Computed values

formula	symmetry	functional	arithmetic mean of the Voigt and Reuss shear moduli [GPa]	E_VRH [GPa]	elastic stiffness constant C11 [GPa]	elastic stiffness constant C12 [GPa]	elastic stiffness constant C44 [GPa]	Poisson's ratio (Voigt–Reuss–Hill average)
cubic VWCr₂	Fm3̄m, No. 225	PET-OMAD-S (machine-learned potential)	89.16	238.2	416.1	155.4	68.85	0.336